| compound | space group | theory | result |
|---|---|---|---|
| LiAgGa2Se4 | I-4, No. 82 | MACE-MPA-0 (machine-learned potential) | C44 23.70 GPa; Poisson's ratio (Hill) 0.310; vL (polycrystal) 3.567 km s⁻¹; polycrystalline transverse sound velocity 1.871 km s⁻¹; Debye temperature ΘD from the average sound velocity 213.0 K |
| Zr3TaV4Ge4 | I4mm, No. 107 | PET-MAD-S 1.6 (machine-learned potential) | C44 81.67 GPa; Poisson's ratio (Hill) 0.338; vL (polycrystal) 5.236 km s⁻¹; polycrystalline transverse sound velocity 2.591 km s⁻¹; Debye temperature ΘD from the average sound velocity 340.7 K |
| IrGa2 | Fm-3m, No. 225 | DFT (PBEsol) | C44 35.18 GPa; Drude plasma energy ħω_p averaged over directions 7.487 eV; product of resistivity and electron mean free path, averaged over directions 8.638 10⁻¹⁶ Ω m²; Poisson's ratio (Hill) 0.412; vL (polycrystal) 4.162 km s⁻¹; polycrystalline transverse sound velocity 1.607 km s⁻¹ |
| Ga5PAs3Sb | R3m, No. 160 | PET-OMat-S+D3(BJ) (machine-learned potential) | C44 33.43 GPa; Poisson's ratio (Hill) 0.251; Vickers hardness HV from an empirical formula 5.708 GPa; vL (polycrystal) 4.706 km s⁻¹; polycrystalline transverse sound velocity 2.714 km s⁻¹; Debye temperature ΘD from the average sound velocity 313.2 K |
| K3Cu3As2 | R-3m, No. 166 | PET-OMAD-S (machine-learned potential) | C44 17.75 GPa; Poisson's ratio (Hill) 0.282; vL (polycrystal) 3.338 km s⁻¹; polycrystalline transverse sound velocity 1.839 km s⁻¹; Debye temperature ΘD from the average sound velocity 212.6 K |
| RbCO3 | R-3c, No. 167 | HISS | C44 6.39 GPa; Poisson's ratio (Hill) 0.354; vL (polycrystal) 2.965 km s⁻¹; polycrystalline transverse sound velocity 1.411 km s⁻¹; Debye temperature ΘD from the average sound velocity 173.0 K |
| FrScTe2 | P63/mmc, No. 194 | PET-MAD-S 1.6 (machine-learned potential) | C44 16.04 GPa; Poisson's ratio (Hill) 0.257; vL (polycrystal) 3.005 km s⁻¹; polycrystalline transverse sound velocity 1.718 km s⁻¹; Debye temperature ΘD from the average sound velocity 170.9 K |
| SnCo3Ge2 | P6/mmm | MACE-MPA-0 (machine-learned potential) | C44 71.78 GPa; Poisson's ratio (Hill) 0.275; vL (polycrystal) 5.843 km s⁻¹; polycrystalline transverse sound velocity 3.255 km s⁻¹; Debye temperature ΘD from the average sound velocity 441.7 K |
| ScAgCd2 | Fm-3m, No. 225 | HSE03 | C44 56.61 GPa; Poisson's ratio (Hill) 0.347 |
| MgNbCuNi | F-43m, No. 216 | DFT (PBEsol) | C44 80.86 GPa; Drude plasma energy ħω_p averaged over directions 2.349 eV; product of resistivity and electron mean free path, averaged over directions 26.49 10⁻¹⁶ Ω m²; Poisson's ratio (Hill) 0.323; vL (polycrystal) 5.679 km s⁻¹; polycrystalline transverse sound velocity 2.906 km s⁻¹ |
| Ga5Al2P3Sb4 | R3m | PET-OMAD-S (machine-learned potential) | C44 27.17 GPa; Poisson's ratio (Hill) 0.282; Vickers hardness HV from an empirical formula 4.584 GPa; vL (polycrystal) 4.613 km s⁻¹; polycrystalline transverse sound velocity 2.543 km s⁻¹; Debye temperature ΘD from the average sound velocity 289.2 K |
| AuCu2In | P4/mmm, No. 123 | PET-OMAD-S (machine-learned potential) | C44 46.03 GPa; Poisson's ratio (Hill) 0.393; vL (polycrystal) 3.583 km s⁻¹; polycrystalline transverse sound velocity 1.506 km s⁻¹; Debye temperature ΘD from the average sound velocity 205.4 K |
| BaHOI | P63mc, No. 186 | MACE-MPA-0 (machine-learned potential) | C44 1.87 GPa; Poisson's ratio (Hill) 0.393 |
| Sr2Ir2GaGe | P4mm, No. 99 | PET-OMAD-S (machine-learned potential) | C44 30.24 GPa; Poisson's ratio (Hill) 0.199; vL (polycrystal) 3.382 km s⁻¹; polycrystalline transverse sound velocity 2.073 km s⁻¹; Debye temperature ΘD from the average sound velocity 241.3 K |
| CrNi3Zn2 | P4/mmm | PET-OMat-S (machine-learned potential) | C44 107.6 GPa; Poisson's ratio (Hill) 0.304; vL (polycrystal) 5.587 km s⁻¹; polycrystalline transverse sound velocity 2.966 km s⁻¹; Debye temperature ΘD from the average sound velocity 434.8 K |
| OsPdSb | F-43m, No. 216 | hybrid DFT (HSE06) | C44 64.26 GPa; Poisson's ratio (Hill) 0.351; vL (polycrystal) 4.596 km s⁻¹; polycrystalline transverse sound velocity 2.200 km s⁻¹; Debye temperature ΘD from the average sound velocity 279.2 K |